Simulation summary

Compound, Space group, Case, Method, Remark, Result
BaPd4O8, "R-3m, rhombohedral", on the lattice of BaNi4O8, PBEsol+DMFT, "doubtful: a control may not isolate what it is meant to, or may not be quite as described", calculated band gap 0.00 eV
Ni5Al6, Immm, -, EAM (force field), without LO-TO splitting, highest zone-center phonon frequency 392 cm⁻¹
K2CdCl4, "C2/m, monoclinic", -, LMBJ, -, mean electron effective mass 0.71 electron masses
HfZr4CN4, R3m, -, MACE-MPA-0 (machine-learned potential), -, formation energy -1.62 eV per atom
Ru6Sn5P, "Immm, orthorhombic", -, PBEsol, -, lowest optical phonon at the zone centre (negative if imaginary) -86.70 cm⁻¹
MgAu2SnS4, "P-42m, tetragonal", -, r2SCAN, -, density 5.905 g/cm³; mean distance to the nearest neighbour 2.457 Å; lattice constant a 5.716 Å; lattice constant c 5.725 Å; mean distance from the Au site to its 4 nearest neighbours 2.502 Å
MoCu, "Pmma, orthorhombic", -, HSE06, -, calculated band gap 0.00 eV
NaAg2AlCl6, "R3, rhombohedral", "+2.4% biaxial strain in the (10-10) plane, other dimensions held", r2SCAN, -, mean distance to the nearest neighbour 2.449 Å; shortest distance from Ag to its first shell of neighbours 2.632 Å; longest distance from Ag to its first shell of neighbours 3.046 Å